Calculated properties

We ran r2SCAN on HSE06 geometries on Zr-site Au in m-ZrO2 (charge +2, spin 1/2, about C1 symmetry, nucleus: O with 4 Zr at 2.16 to 2.28 Å, 2.54 Å from the atom with the most spin) and found that its ¹⁷O quadrupole coupling constant is -0.61 MHz and its site spin magnetisation (Voronoi-cell integration) is 0.034 electrons.